{"formula": "4H-SiC", "sg": "P6_3mc", "case": "Ge_Si–H_i complex, 4H polytype, charge 0, spin 1/2, on the quasi-cubic site of Si, about Cs symmetry, nucleus: Si with 4 C at 1.88 to 1.89 Å, 3.95 Å from the atom with the most spin", "xc": "hybrid DFT (HSE06)", "remark": "this charge is never the stable one; the isotropic part lacks core polarization", "isotropic ²⁹Si hyperfine coupling a [MHz]": -25.5, "axial ²⁹Si hyperfine coupling b (A∥ = a + 2b) [MHz]": -3.74}
{"formula": "α-quartz SiO2", "sg": "P3221", "case": "Ge on Si's site next to interstitial F, charge 0, spin 1/2, about C1 symmetry, nucleus: Si with 4 O at 1.60 to 1.67 Å, 1.67 Å from the atom with the most spin", "xc": "r²SCAN on HSE06 geometries", "remark": "HSE06, which gave the structure, may spread the hole too far; the isotropic part lacks core polarization", "isotropic ²⁹Si hyperfine coupling a [MHz]": 26.0, "axial ²⁹Si hyperfine coupling b (A∥ = a + 2b) [MHz]": -0.57}
{"formula": "Si", "case": "Zn_Si, charge -1, spin 1/2, about Cs symmetry, nucleus: Si with 3 Si at 2.33 to 2.36 Å and 1 Zn at 2.36 Å, 3.87 Å from the atom with the most spin, mean of 2 alike", "xc": "hybrid DFT (HSE06)", "remark": "the isotropic part lacks core polarization", "isotropic ²⁹Si hyperfine coupling a [MHz]": -13.4, "axial ²⁹Si hyperfine coupling b (A∥ = a + 2b) [MHz]": -4.97}
{"formula": "beta-Si3N4", "case": "S_N, charge -2, spin 1/2, on the N site with 3 Si at a mean 1.74 Å, about C1 symmetry, nucleus: Si with 4 N at 1.70 to 1.75 Å, 5.49 Å from the atom with the most spin", "xc": "PBEsol on HSE06 geometries", "remark": "this charge is never the stable one; the isotropic part lacks core polarization", "isotropic ²⁹Si hyperfine coupling a [MHz]": -22.2, "axial ²⁹Si hyperfine coupling b (A∥ = a + 2b) [MHz]": -1.07}